Formula, Space group, System, Functional, Result
Cs2SbOF5, I4mm, -, DFT (LDA), theoretical band gap 2.71 eV
cadmium germanium nitride (CdGeN₂), "R3̄m, #166", -, PET-OMAD-S (machine-learned potential), elastic constant C11 76.27 GPa; elastic constant C12 64.77 GPa; elastic constant C13 68.53 GPa; elastic constant C33 250.0 GPa; elastic constant C44 -126.9 GPa
rutile GeO2, P42/mnm, -0.75% biaxial strain in the (110) plane, DFT (PBEsol), "energy relative to the unstrained cell 2.193 meV/atom; mean in-plane stress, positive in tension -5.049 GPa"
CuNiMg₂, "Fm3̄m, #225", -, revTPSS, density of states within about 0.2 eV of the Fermi level 0.422 states/eV per atom; mean Fermi velocity 7.840 10⁵ m/s